First-principles data

| compound | system | functional | remark | result |
|---|---|---|---|---|
| (101)-oriented alpha-cristobalite SiO$_2$ with 4.9 Q3 Si-OH surface sites per nm² | band of the umbrella of CH3 bonded to C (mixed with the wag of CH2 bonded to C and N; 8 modes per cell) at the reacting site after the step O-H* + Hf(NEt2)4 → O-Hf(NEt2)3* + HNEt2, 1.6 nm² surface cell | DFT (PBEsol) | not checked against measurements; the product may have lower forms; rough, from few k-points | infrared band strength per cell, summed over the two in-plane axes 59 km/mol |
| β-phase Si$_3$N$_4$ (0001) surface with areal densities of 6.0 NH$_2$/nm² and 6.0 NH/nm² | band of the symmetric Si-O stretch of O bonded to C and Si (mixed with the Si-C stretch of CH2 bonded to C and Si; skeletal bend at Si bonded to C, N and two O; the higher in wavenumber of 2 such; one mode per cell) at the reacting site after the step N-H* + Si(nPr)(OMe)3 → N-Si(nPr)(OMe)2* + MeOH, 1.5 nm² surface cell | r2SCAN+rVV10 | not checked against measurements; the product may have lower forms | IR intensity per cell from the dynamic dipole normal to the surface 3.6 km/mol |